PBEsol on rescaled r2SCAN geometries gives interstitial B (B_{i}) diffusion in cubic platinum dialuminide [Fm-3m] (resting state: B_Pt + kicked-out Pt) (remark: not checked against measurements; the lowest interstitial has a host atom off its site, which may take a high barrier to reach; in the undisturbed crystal it would dissolve less, bind to vacancies much more strongly and perhaps move faster; reaching this path from the most stable site may cost more) a migration energy for three-dimensional diffusion excluding zero-point energy of 1.53 eV and a ZPE-corrected 3D migration barrier (ZPE from r2SCAN) of 1.56 eV. PBEsol on rescaled r2SCAN geometries gives interstitial I (I_{i}) diffusion in tetragonal iridium(IV) oxide [P42/mnm] (remark: not checked against measurements; the small cell strains the interstitial, raising its energy; in at least one functional the barrier is too small to resolve; reaching this path from the most stable site may cost more) a migration energy for three-dimensional diffusion excluding zero-point energy of 1.20 eV and a ZPE-corrected 3D migration barrier (ZPE from r2SCAN) of 1.18 eV. DFT-r2SCAN predicts that interstitial Cl (Cl_{i}) diffusion in cubic RuTi [Pm-3m] (remark: not checked against measurements) has a migration energy for three-dimensional diffusion excluding zero-point energy of 1.28 eV and an activation barrier for 3D migration including zero-point vibrational energy of 1.26 eV. r2SCAN+rVV10 on rescaled r2SCAN geometries gives interstitial S (S_{i}) diffusion in hexagonal elemental ruthenium [P63/mmc] (remark: not checked against measurements; the small cell strains the interstitial, raising its energy; the small cell strains the saddle, raising its energy) a migration energy for three-dimensional diffusion excluding zero-point energy of 1.08 eV and a ZPE-corrected 3D migration barrier (ZPE from r2SCAN) of 1.07 eV. DFT-r2SCAN gives Cl migration by the interstitial mechanism in Ni3Si [Pm-3m] (remark: not checked against measurements; the small cell strains the interstitial, raising its energy; the small cell strains the saddle, raising its energy; reaching this path from the most stable site may cost more) a migration energy for three-dimensional diffusion excluding zero-point energy of 0.15 eV and an activation barrier for 3D migration including zero-point vibrational energy of 0.12 eV. RPBE on rescaled r2SCAN geometries predicts that He migration by the interstitial mechanism in HfN [Fm-3m] (remark: not checked against measurements) has a migration energy for three-dimensional diffusion excluding zero-point energy of 0.99 eV and a ZPE-corrected 3D migration barrier (ZPE from r2SCAN) of 0.97 eV. PBEsol on rescaled r2SCAN geometries predicts that He migration by the interstitial mechanism in Ni2Si [Pnma] (remark: not checked against measurements; an unconverged hop may be higher) has a migration energy for three-dimensional diffusion excluding zero-point energy of 0.58 eV and a ZPE-corrected 3D migration barrier (ZPE from r2SCAN) of 0.53 eV. DFT-r2SCAN gives interstitial H (H_{i}) diffusion in hexagonal tantalum disilicide [P6222] (remark: not checked against measurements) a migration energy for three-dimensional diffusion excluding zero-point energy of 0.55 eV and an activation barrier for 3D migration including zero-point vibrational energy of 0.51 eV. r2SCAN+rVV10 on rescaled r2SCAN geometries predicts that interstitial C (C_{i}) diffusion in cubic metallic silver [Fm-3m] (remark: the same calculation in r2SCAN missed its lab check on diffusivities) has a migration energy for three-dimensional diffusion excluding zero-point energy of 0.88 eV and a ZPE-corrected 3D migration barrier (ZPE from r2SCAN) of 0.86 eV. r2SCAN+rVV10 on rescaled r2SCAN geometries gives interstitial I (I_{i}) diffusion in orthorhombic rhodium monosilicide [Pnma] (resting state: I_Si + kicked-out Si) (remark: not checked against measurements; the lowest interstitial has a host atom off its site, which may take a high barrier to reach; the small cell strains the interstitial, raising its energy; the small cell strains the saddle, raising its energy; a lower path may have been missed) a migration energy for three-dimensional diffusion excluding zero-point energy of 3.24 eV and a ZPE-corrected 3D migration barrier (ZPE from r2SCAN) of 3.22 eV. RPBE on rescaled r2SCAN geometries predicts that interstitial P (P_{i}) diffusion in cubic wolfram [Pm-3n] (remark: not checked against measurements) has a migration energy for three-dimensional diffusion excluding zero-point energy of 0.48 eV and a ZPE-corrected 3D migration barrier (ZPE from r2SCAN) of 0.46 eV. RPBE gives interstitial Br (Br_{i}) diffusion in cubic nickel [Fm-3m] (spin-polarized, FM order) (remark: not checked against measurements; the small cell strains the interstitial, raising its energy; the small cell strains the saddle, raising its energy) a migration energy for three-dimensional diffusion excluding zero-point energy of 0.47 eV and an activation barrier for 3D migration including zero-point vibrational energy of 0.47 eV.